Task: estimate the r2SCAN ΔSCF on r2SCAN+rVV10 geometries result for a C atom (in C4H11NSi; bonded to 2 H and Si) of the adsorbed product of the step O-SiMe2(NMe2)* + H → O-SiMe(NMe2)(CH2)* + H2 (earlier: SiMe2(NMe2)2 binds at O-H and loses NMe2 as HNMe2) on α-cristobalite SiO2(101) surface with 4.9 single silanol groups per nm² (areal coverage of 0.61 per square nanometer) (remark: not checked against measurements; the product may have lower forms; less sure, as electrons probably drifted into a level that the hole pulls down; about the mean of a spin-split line).
Answer: core-level C 1s binding-energy shift (relative to C bonded to 3 H and Si in gaseous SiMe2(NMe2)2) 1.08 eV and final-state (screening) part of the C 1s shift (relative to C bonded to 3 H and Si in gaseous SiMe2(NMe2)2) -0.37 eV

Task: estimate the transition-state theory on r2SCAN+rVV10 result for the reaction Hf(NEtMe)4 → Hf(NEtMe)3* + NEtMe* (Hf(NEtMe)4 = tetrakis(ethylmethylamido)hafnium) on clean a-HfO2 surface (supercell area 1.19 nm², p_gas = 10 Pa) (remark: this method missed its lab check on sticking probabilities; crowded by its periodic images; one patch of a glass that a learned potential made).
Answer: log10 of the reverse rate constant in s⁻¹ (250 °C) 1.2 and log10 of the reaction probability per collision (250 °C) 0.0

Task: estimate the r2SCAN ΔSCF result for an O atom (neighbours Ga at 1.86 Å (which has 4 O), Ga at 1.86 Å (4 O), Ga at 1.88 Å (4 O)) in low-density a-InGaZnO4 model with ρ = 5.24 g·cm⁻³ (non-defective cell, melt-quench realization 7) (remark: not checked against measurements; a learned potential made the glass).
Answer: core-level O 1s binding-energy shift (relative to its element's mean in the defect-free film) 0.82 eV